| Crystal | Space group | Case | Functional | Remark | Result |
|---|---|---|---|---|---|
| Al$_2$AgRu$_3$Ti$_2$ | P4/mmm, #123 | - | r2SCAN | - | enthalpy of formation -0.68 eV per atom |
| CdCaO$_2$ | R-3m, #166 | - | LDA | - | hole effective mass (harmonic mean over directions) 0.731 m_e; G$_H$ 61.22 GPa; polycrystalline Young's modulus (Hill) 160.2 GPa; elastic constant C$_{11}$ 236.7 GPa; elastic constant C$_{12}$ 101.4 GPa |
| Rh$_6$AlHf$_2$Sc$_3$ | Immm, #71 | - | optB88-vdW | doubtful: it includes the strain energy of another functional's geometry | alloy formation enthalpy from the Fm-3m parent compounds ScHfRh$_2$ and ScAlRh$_2$ 15.56 meV per atom |
| ZrRuTe | F-43m | +1.6% uniaxial strain along [111] | WC | - | atomic volume 20.9 Å³ per atom |
| SnSi5C6 | P3m1 | -2.4% biaxial strain in the (0001) plane | HSE06 | - | calculated band gap 1.26 eV |
| CsAg2F3 | Immm | - | PBEsol | doubtful | average high-frequency dielectric constant 3.466; static refractive index n(0) averaged over directions 1.862 |
| BaInAs | P3m1 | - | PBEsol | doubtful | ε(0) 23.2 |
| Pt$_2$AgSi | C2/m, #12 | - | MACE-MPA-0 (machine-learned potential) | without LO-TO splitting | highest Γ-point phonon frequency 360 cm⁻¹ |
| Zr2NbB6 | P6/mmm | - | PBEsol | - | intrinsic resistivity at 300 K 6.2 uOhm cm |
| PbMg4SeTe4 | I4/mmm | - | HISS+SOC | - | atomic volume 26.7 Å³ per atom |
| Ni$_2$AgRu$_3$ | P3m1, #156 | - | PBEsol | - | bulk modulus K 238 GPa |
| CuCNTe | R3m, #160 | - | LDA | - | hole effective mass (harmonic mean over directions) 0.290 m_e |
| NbSrNO$_2$ | P4mm, #99 | - | PBEsol | doubtful: two programs disagree under PBEsol | refractive index difference n$_e$ − n$_o$ 0.101 |
| NiCN2 | R-3m | -4.5% biaxial strain in the (0001) plane, other dimensions held | GW (G₀W₀@r2SCAN) | - | calculated band gap 2.48 eV |
| TiTeSe | Cm | - | LDA | - | atomic volume 23.1 Å³ per atom |
| ZnAgAuPt | P4mm, #99 | - | PBEsol | without LO-TO splitting | highest Γ-point phonon frequency 206 cm⁻¹ |